{"compound": "polar o-ZrO2 with 6.25% of the cations replaced by Nd and 1.56% of the O sites left vacant as compensation", "system": "εxx = εyy = -2% referred to the polar phase's (111) plane, this phase's own lowest-energy orientation, one SQS realization, Zr30Nd2O63", "method": "r²SCAN+rVV10", "remark": "not checked against measurements", "shortest axis of the pseudocubic unit cell [Å]": 5.072, "intermediate edge length of the pseudocubic cell [Å]": 5.103, "longest pseudocubic lattice parameter [Å]": 5.246}
{"compound": "ZrO2 + 3.12 at.% Be (cation basis), orthorhombic Pbca, antipolar, with 1.56% of O sites empty to balance the dopant charge", "system": "εxx = εyy = 0% referred to the polar phase's (111) plane, this phase's own lowest-energy orientation, one SQS realization, Zr31BeO63", "method": "DFT-r2SCAN", "remark": "not checked against measurements", "shortest axis of the pseudocubic unit cell [Å]": 5.060, "intermediate edge length of the pseudocubic cell [Å]": 5.108, "longest pseudocubic lattice parameter [Å]": 5.284}
{"compound": "ZrO2 + 12.5 at.% Tm (cation basis), orthorhombic Pbca, antipolar, with 3.12% of O sites empty to balance the dopant charge", "system": "stress-free, Zr28Tm4O62 SQS supercell, one configuration", "method": "DFT-r2SCAN", "remark": "not checked against measurements", "shortest axis of the pseudocubic unit cell [Å]": 5.099, "intermediate edge length of the pseudocubic cell [Å]": 5.145, "longest pseudocubic lattice parameter [Å]": 5.267}
{"compound": "Sn-doped polar orthorhombic ZrO2 (Pca2₁) with Sn on 6.25% of cation sites", "system": "εxx = εyy = -2% referred to the polar phase's (001) plane, this phase's own lowest-energy orientation, one SQS realization, Zr30Sn2O64", "method": "DFT-r2SCAN", "remark": "not checked against measurements", "shortest axis of the pseudocubic unit cell [Å]": 4.966, "intermediate edge length of the pseudocubic cell [Å]": 5.191, "longest pseudocubic lattice parameter [Å]": 5.316}
{"compound": "magnesium-doped tetragonal Hf0.75Zr0.25O2 (space group P42/nmc) with Mg on 3.12% of its cation sites and compensating vacancies on 1.56% of its O sites", "system": "stress-free, Hf23Zr8MgO63 SQS supercell, one configuration", "method": "DFT-PBEsol", "remark": "not checked against measurements", "shortest axis of the pseudocubic unit cell [Å]": 5.052, "intermediate edge length of the pseudocubic cell [Å]": 5.053, "longest pseudocubic lattice parameter [Å]": 5.156}
{"compound": "lanthanum-doped tetragonal Hf0.25Zr0.75O2 (space group P42/nmc) with La on 6.25% of its cation sites and compensating vacancies on 1.56% of its O sites", "system": "stress-free, Zr23Hf7La2O63 SQS supercell, one configuration", "method": "r²SCAN+rVV10", "remark": "not checked against measurements", "shortest axis of the pseudocubic unit cell [Å]": 5.115, "intermediate edge length of the pseudocubic cell [Å]": 5.116, "longest pseudocubic lattice parameter [Å]": 5.216}
{"compound": "calcium-doped tetragonal Hf0.75Zr0.25O2 (space group P42/nmc) with Ca on 3.12% of its cation sites and compensating vacancies on 1.56% of its O sites", "system": "stress-free, Hf23Zr8CaO63 SQS supercell, one configuration", "method": "DFT-r2SCAN", "remark": "not checked against measurements", "shortest axis of the pseudocubic unit cell [Å]": 5.079, "intermediate edge length of the pseudocubic cell [Å]": 5.080, "longest pseudocubic lattice parameter [Å]": 5.195}
{"compound": "monoclinic P21/c polymorph of HfO2 doped with lanthanum (12.5% of metal sites, each cation plane normal to the polar phase's b axis filled before the adjacent one is started) and compensated by oxygen vacancies (3.12% of oxygen sites)", "system": "variable-cell relaxation to zero stress, Hf28La4O62 supercell", "method": "r²SCAN+rVV10", "remark": "not checked against measurements", "shortest axis of the pseudocubic unit cell [Å]": 5.176, "intermediate edge length of the pseudocubic cell [Å]": 5.205, "longest pseudocubic lattice parameter [Å]": 5.315}
{"compound": "antipolar orthorhombic Pbca ZrO2 with cation fractions of 3.12% scandium and 3.12% vanadium", "system": "stress-free, Zr30ScVO64 SQS supercell, one configuration", "method": "r²SCAN+rVV10", "remark": "not checked against measurements", "shortest axis of the pseudocubic unit cell [Å]": 5.018, "intermediate edge length of the pseudocubic cell [Å]": 5.074, "longest pseudocubic lattice parameter [Å]": 5.248}
{"compound": "antipolar orthorhombic (Pbca) Hf0.5Zr0.5O2 with Lu on 6.25% of the cation sites and compensating vacancies on 1.56% of the O sites", "system": "clamped to the polar phase's (111) plane at +2% biaxial strain, in its own lowest orientation, one quasi-random Hf15Zr15Lu2O63 cell", "method": "DFT (LDA)", "remark": "not checked against measurements", "shortest axis of the pseudocubic unit cell [Å]": 5.028, "intermediate edge length of the pseudocubic cell [Å]": 5.079, "longest pseudocubic lattice parameter [Å]": 5.233}
{"compound": "polar orthorhombic (Pca21) ZrO2 with Ce on 12.5% of the cation sites", "system": "clamped to the polar phase's (001) plane at 0% biaxial strain, in its own lowest orientation, one quasi-random Zr28Ce4O64 cell", "method": "DFT-r2SCAN", "remark": "not checked against measurements", "shortest axis of the pseudocubic unit cell [Å]": 5.123, "intermediate edge length of the pseudocubic cell [Å]": 5.155, "longest pseudocubic lattice parameter [Å]": 5.323}
{"compound": "monoclinic (P21/c) Hf0.5Zr0.5O2 with Mg on 6.25% of the cation sites and W on 6.25% of the cation sites", "system": "stress-free, one quasi-random Hf14Zr14Mg2W2O64 cell", "method": "DFT (LDA)", "remark": "not checked against measurements", "shortest axis of the pseudocubic unit cell [Å]": 5.052, "intermediate edge length of the pseudocubic cell [Å]": 5.138, "longest pseudocubic lattice parameter [Å]": 5.209}
{"compound": "ZrO2 + 12.5 at.% Al (cation basis), orthorhombic Pbca, antipolar, with 3.12% of O sites empty to balance the dopant charge", "system": "εxx = εyy = 0% referred to the polar phase's (001) plane, this phase's own lowest-energy orientation, one SQS realization, Zr28Al4O62", "method": "DFT-PBEsol", "remark": "not checked against measurements", "shortest axis of the pseudocubic unit cell [Å]": 4.999, "intermediate edge length of the pseudocubic cell [Å]": 5.019, "longest pseudocubic lattice parameter [Å]": 5.225}
{"compound": "polar o-ZrO2 with 6.25% of the cations replaced by Sr and 3.12% of the O sites left vacant as compensation", "system": "εxx = εyy = -2% referred to the polar phase's (001) plane, this phase's own lowest-energy orientation, one SQS realization, Zr30Sr2O62", "method": "DFT-r2SCAN", "remark": "not checked against measurements", "shortest axis of the pseudocubic unit cell [Å]": 4.977, "intermediate edge length of the pseudocubic cell [Å]": 5.203, "longest pseudocubic lattice parameter [Å]": 5.334}
{"compound": "aluminum and hydrogen co-doped monoclinic HfO2 (P21/c) with cation-site and anion-site dopant fractions of 6.25% and 3.12% respectively", "system": "stress-free, Hf30Al2O62H2 SQS supercell, one configuration", "method": "DFT-PBEsol", "remark": "not checked against measurements", "shortest axis of the pseudocubic unit cell [Å]": 5.098, "intermediate edge length of the pseudocubic cell [Å]": 5.140, "longest pseudocubic lattice parameter [Å]": 5.257}
{"compound": "tetragonal (P42/nmc) HfO2 with La on 6.25% of the cation sites and V on 6.25% of the cation sites", "system": "stress-free, one quasi-random Hf28La2V2O64 cell", "method": "DFT-r2SCAN", "remark": "not checked against measurements; the tetragonal cell is distorted, and is tetragonal only on average", "shortest axis of the pseudocubic unit cell [Å]": 5.093, "intermediate edge length of the pseudocubic cell [Å]": 5.115, "longest pseudocubic lattice parameter [Å]": 5.244}
{"compound": "Sn-doped Pbcn HfO2 (6.25 cat.% Sn)", "system": "εxx = εyy = +2% referred to the polar phase's (001) plane, this phase's own lowest-energy orientation, one SQS realization, Hf30Sn2O64", "method": "DFT (LDA)", "remark": "not checked against measurements", "shortest axis of the pseudocubic unit cell [Å]": 5.077, "intermediate edge length of the pseudocubic cell [Å]": 5.290, "longest pseudocubic lattice parameter [Å]": 5.465}
{"compound": "antipolar orthorhombic Pbca ZrO2 with cation fractions of 3.12% zinc and 3.12% tungsten", "system": "stress-free, Zr30ZnWO64 SQS supercell, one configuration", "method": "DFT (LDA)", "remark": "not checked against measurements", "shortest axis of the pseudocubic unit cell [Å]": 4.978, "intermediate edge length of the pseudocubic cell [Å]": 5.024, "longest pseudocubic lattice parameter [Å]": 5.199}
{"compound": "Hf0.5Zr0.5O2 + 3.12 at.% Zn (cation basis), orthorhombic Pbca, antipolar, with 1.56% of O sites empty to balance the dopant charge", "system": "εxx = εyy = -2% referred to the polar phase's (111) plane, this phase's own lowest-energy orientation, one SQS realization, Zr16Hf15ZnO63", "method": "DFT-r2SCAN", "remark": "not checked against measurements", "shortest axis of the pseudocubic unit cell [Å]": 4.998, "intermediate edge length of the pseudocubic cell [Å]": 5.059, "longest pseudocubic lattice parameter [Å]": 5.214}
{"compound": "tetragonal (P42/nmc) HfO2 with Ce on 12.5% of the cation sites", "system": "clamped to the polar phase's (001) plane at -2% biaxial strain, in its own lowest orientation, one quasi-random Hf28Ce4O64 cell", "method": "DFT-PBEsol", "remark": "not checked against measurements; the tetragonal cell is distorted, and is tetragonal only on average", "shortest axis of the pseudocubic unit cell [Å]": 4.970, "intermediate edge length of the pseudocubic cell [Å]": 5.160, "longest pseudocubic lattice parameter [Å]": 5.267}
{"compound": "cation-codoped polar orthorhombic ZrO2 containing La (6.25% of cation sites) and Nb (6.25% of cation sites)", "system": "εxx = εyy = -2% referred to the polar phase's (001) plane, this phase's own lowest-energy orientation, one SQS realization, Zr28La2Nb2O64", "method": "DFT-r2SCAN", "remark": "not checked against measurements", "shortest axis of the pseudocubic unit cell [Å]": 5.006, "intermediate edge length of the pseudocubic cell [Å]": 5.206, "longest pseudocubic lattice parameter [Å]": 5.332}
{"compound": "Y-P co-doped m-HfO2 (P21/c), 6.25 cat% Y and 6.25 cat% P", "system": "stress-free, Hf28Y2P2O64 SQS supercell, one configuration", "method": "DFT-HSE06", "remark": "not checked against measurements", "shortest axis of the pseudocubic unit cell [Å]": 5.156, "intermediate edge length of the pseudocubic cell [Å]": 5.179, "longest pseudocubic lattice parameter [Å]": 5.372}
{"compound": "polar o-ZrO2 with 6.25% of the cations replaced by La and 1.56% of the O sites left vacant as compensation", "system": "εxx = εyy = -3% referred to the polar phase's (001) plane, this phase's own lowest-energy orientation, one SQS realization, Zr30La2O63", "method": "DFT-r2SCAN", "remark": "not checked against measurements", "shortest axis of the pseudocubic unit cell [Å]": 4.946, "intermediate edge length of the pseudocubic cell [Å]": 5.157, "longest pseudocubic lattice parameter [Å]": 5.376}
{"compound": "Ca-Ta co-doped m-HfO2 (P21/c), 3.12 cat% Ca and 6.25 cat% Ta", "system": "stress-free, Hf29Ta2CaO64 SQS supercell, one configuration", "method": "DFT-r2SCAN", "remark": "not checked against measurements", "shortest axis of the pseudocubic unit cell [Å]": 5.113, "intermediate edge length of the pseudocubic cell [Å]": 5.182, "longest pseudocubic lattice parameter [Å]": 5.293}